compound; case; theory; remark; result
Ta2O5 (100) [C2/c] on top of Nb2O5 (100) [C2/c]; -; r2SCAN+rVV10; -; "work of separation W_sep 2.45 J/m^2; shortest film–substrate distance 2.10 angstrom; interface dipole potential step ΔV 0.13 eV"
TmIn3 (110) [Pm-3m] on top of YScO3 (100) [Pnma]; -; r2SCAN+rVV10; this method failed a lab check: work of separation; work of separation W_sep 1.43 J/m^2
AgAlS2 (103) [I-42d] covered by CuGaSe2 (103) [I-42d]; -; HSE06; not checked against measurements; "valence band lineup (CuGaSe2 measured from AgAlS2) 1.18 eV; conduction band lineup (CuGaSe2 measured from AgAlS2) -0.64 eV"
PtCoO2 (0001) [R-3m] on top of Ti2AlC (0001) [P63/mmc]; -; r2SCAN+rVV10; -; "work of separation W_sep 7.62 J/m^2; shortest film–substrate distance 2.37 angstrom; junction contact potential 0.89 eV"
WSi2 (001) [I4/mmm] on top of Ag2MoO4 (110) [Fd-3m]; -; r2SCAN+rVV10; this method failed a lab check: work of separation; work of separation W_sep 2.18 J/m^2
crystalline Zr3Tc/Al2O3 interface; -; r2SCAN with HSE06 band edges; "a learned potential made the glass; doubtful"; ΦBp 4.685 eV
La in place of Ti at the interface of C49-TiSi2(010) on Si(001); 1.69×10¹⁴ per cm²; r2SCAN; "the contact is strongly strained; a lone dopant may differ; an idealized interface; this method failed its lab check"; "substitutional impurity energy on the Ti site in the second atomic layer of C49-TiSi2, relative to the main interface site 0.00 eV; energy cost of moving the impurity from the main interface site to a substitutional Ti site in the bulk of C49-TiSi2 3.61 eV"
PdCu3 (100) [Pm-3m] on top of BaHfN2 (001) [P4/nmm]; -; r2SCAN+rVV10; this method failed a lab check: work of separation; work of separation W_sep 1.20 J/m^2
KBr (110) [Fm-3m] covered by SiC (110) [F-43m]; -; r2SCAN+rVV10 with HSE06 band edges; -; "valence band lineup (SiC measured from KBr) 2.22 eV; conduction band lineup (SiC measured from KBr) -1.08 eV"
Ho/3C-SiC (110) interface; -; r2SCAN with HSE06 band edges; "this method failed its lab check; 4f levels left out"; "ΦBn 0.73 eV; ΦBp 1.49 eV"
RuAl (110)–NaCl (110) interface; -; r2SCAN+rVV10 with HSE06 band edges; -; ΦBn 2.73 eV
Sn (100)–Al-terminated V2AlC (0001) interface; -; r2SCAN+rVV10; -; "work of separation W_sep 1.73 J/m^2; Wad (capped at 2γ_metal) 1.19 J/m^2; wetting angle 0 deg; interfacial distance 2.56 angstrom"